Calculations on HgZnPI (space group Pmm2) (+1% biaxial strain in the (001) plane) with mBJ yield an electron band mass of 0.24 mₑ.
Calculations on CuGaI4 (space group No. 82) ((001) biaxial strain, ε = +2.25%) with GLLB-SC yield an electron band mass of 0.84 mₑ.
With GFN1-xTB (tight binding), we obtain for WMoS3Se (space group No. 156) ((0001) biaxial strain, ε = +1.2%) (remark: doubtful: it relaxed to a cell whose proportions differ from the given one's by over 8%) an electron band mass of 0.93 mₑ.
Calculations on ScNbO4 (space group Cmmm) with PBE yield an electron band mass of 0.83 mₑ.
Calculations on HfGeSi2O8 (space group No. 156) with PBEsol yield an electron band mass of 0.64 mₑ.
Calculations on Ga2Al3As5 (space group No. 160) with rSCAN yield an electron band mass of 0.33 mₑ.
With LDA, we obtain for Na2TaNbO6 (space group No. 148) (remark: doubtful) an electron band mass of 0.46 mₑ.
Calculations on GaBN2 (space group No. 187) with vdW-DF-cx yield an electron band mass of 0.78 mₑ.
Calculations on Li2CdZnP2 (space group R3m) (-1.5% uniaxial strain along [1-100]) with PBE+D3 yield an electron band mass of 0.10 mₑ.
Calculations on LaLuAl2O6 (space group Imm2) (-1% biaxial strain in the (100) plane) with PBEsol yield an electron band mass of 0.81 mₑ.
Calculations on Ba2ZrTiO6 (space group No. 123) ((001) biaxial strain, ε = +2.4%) with r2SCAN+SOC yield an electron band mass of 0.70 mₑ.
With WC, we obtain for Cd2ZnF6 (space group P-3m1) an electron band mass of 0.38 mₑ.
Calculations on alpha-rhodium(III) oxide ((0001) biaxial strain, ε = +1.6%) with PBEsol yield an electron band mass of 2.20 mₑ.
With PBE, we obtain for Al3InSb2As2 (space group No. 25) an electron band mass of 0.08 mₑ.
Calculations on HfTi3O8 (space group No. 8) ((100) biaxial strain, ε = +2%) with PBE yield an electron band mass of 0.66 mₑ.
Calculations on Bi3InS3Se3 (space group No. 160) ((001) biaxial strain, ε = +1%) with PBE+D3(BJ) yield an electron band mass of 0.19 mₑ.
Calculations on MgSnO2 (space group No. 99) with LDA yield an electron band mass of 0.48 mₑ.
With LDA, we obtain for Sr2BiTaO6 (space group No. 25) (pressure: 4 GPa) (remark: doubtful) an electron band mass of 1.24 mₑ.
Calculations on Sc4HfGeSi2O14 (space group Cm) with rSCAN yield an electron band mass of 2.36 mₑ.
With rev-vdW-DF2, we obtain for Mg3SSeTe (space group No. 156) an electron band mass of 0.21 mₑ.
Calculations on Tl2Y2S3O (space group Pm) (-2% biaxial strain in the (001) plane) with r2SCAN+rVV10 yield an electron band mass of 0.62 mₑ.
With r2SCAN, we obtain for monoclinic potassium hexachlorostannate ((010) biaxial strain, ε = +2.4%) an electron band mass of 0.79 mₑ.
With PW91, we obtain for Y3NbO7 (space group No. 65) (pressure: 10 GPa) (remark: doubtful) an electron band mass of 0.89 mₑ.
Calculations on indium oxide (space group No. 148) (+3.6% shear, axes [0001] and [11-20]) with BLYP+D3(BJ) yield an electron band mass of 0.14 mₑ. In experiments on unstrained In2O3 (Ia-3), the electron mass is 0.3 m_e (crystalline).